Computed values

compound; space group; system; method; remark; surface energy σ [J/m^2]
rhombohedral Hf3O; #167; (01-12) surface plane; DFT (PBEsol); -; 2.26
cubic AlSiAsTe; #216; (311) surface plane; r2SCAN meta-GGA; may be polar; 0.27
trigonal Re2W2ScC4; #164; (01-11) surface plane; r2SCAN meta-GGA; -; 2.82
orthorhombic MnB4; #58; (101) surface plane; r2SCAN meta-GGA; -; 2.06
tetragonal OsTa2Si; #86; (001) surface plane; r2SCAN meta-GGA; -; 2.67
TcN; Pm-3m; (100) surface; r2SCAN meta-GGA; -; 1.65
cubic antiperovskite CuMn3N; -; (111) surface plane; r2SCAN meta-GGA; -; 1.93
hexagonal Co3MnMgGe; #186; (11-20) surface plane; r2SCAN+rVV10; -; 2.03
LiFeAs; P4/nmm; (001) surface; DFT (PBEsol); -; 0.40
rhombohedral FeMnYSrO6; #146; (11-20) surface plane; r2SCAN+U; -; 1.26
tetragonal Zn2Y7H10; #139; (107) surface plane; r2SCAN meta-GGA; -; 1.09
hexagonal NbN; #189; (11-20) surface plane; DFT (PBEsol); -; 2.90
monoclinic As2Se2S; #12; (001) surface plane; r2SCAN+rVV10; -; 0.26
tetragonal AuAs2P; #122; (116) surface plane; r2SCAN+rVV10; -; 0.45
cubic GeI2; #227; (221) surface plane; r2SCAN meta-GGA; -; 0.11
hexagonal Ir3NiCoLa; #187; (11-21) surface plane; r2SCAN meta-GGA; -; 2.05
orthorhombic MgSb2S4; #55; (310) surface plane; r2SCAN+rVV10; perhaps lowered by a distortion; 0.25
rhombohedral TcVO3; #161; (11-23) surface plane; r2SCAN meta-GGA; -; 1.77
orthorhombic MnZnGeO4; #62; (100) surface plane; r2SCAN+U+rVV10; -; 1.08
InAgCs2Cl6 double perovskite; -; (210) surface plane; r2SCAN meta-GGA; perhaps lowered by a distortion; 0.27
rhombohedral WBeN2; #160; (01-15) surface plane; r2SCAN meta-GGA; may be polar; 2.92
tetragonal Ga3In2Cu3P2S6; #121; (213) surface plane; r2SCAN+rVV10; may be polar; 0.92
monoclinic MoZrO5; #15; (110) surface plane; r2SCAN meta-GGA; -; 0.51
rhombohedral PdNi4Co3; #166; (01-12) surface plane; r2SCAN meta-GGA; -; 2.29